| Compound | Space group | Case | Functional | Remark | Result |
|---|---|---|---|---|---|
| Al2Sr3Si2 | C2/m, monoclinic | - | r2SCAN | - | lattice constant a 6.418 Å; lattice constant b 19.19 Å; lattice constant c 4.205 Å |
| Lu2Na2SO3 | C2, monoclinic | - | HSE06 | doubtful: the cell's symmetry or starting geometry may have kept it from a lower structure | density 6.334 g/cm³; mean distance to the nearest neighbour 2.265 Å; mean distance from O to its 5 nearest neighbours 2.385 Å; mean distance from S to its 5 nearest neighbours 2.533 Å |
| CaRuAsF | P4/nmm | (100) surface, 12.1 Å film | PBEsol | - | work function 3.85 eV |
| PtMg4Si2(11-20) | R-3m, rhombohedral | 4.4 Å slab | r2SCAN | - | mean distance to the nearest neighbour 2.527 Å; distance between the film's outermost nuclei 2.275 Å; shortest distance between two atoms 2.381 Å |